Simulation summary

| formula | space group | case | method | remark | log10 of the equilibrium concentration of dissolved N in atoms per host atom at 100 °C | log10 of the equilibrium concentration of dissolved N in atoms per host atom at 400 °C | log10 of the equilibrium concentration of dissolved N in atoms per host atom at 800 °C |
|---|---|---|---|---|---|---|---|
| Ni2Al3 | P-3m1 | interstitial N, under 1 bar of N2, if no compound forms | r²SCAN+rVV10 on rescaled r²SCAN geometries | not checked against measurements; the lowest interstitial has a host atom off its site, which may take a high barrier to reach; in the undisturbed crystal it would dissolve less, bind to vacancies more strongly and perhaps move faster | -11.1 | -7.8 | -6.2 |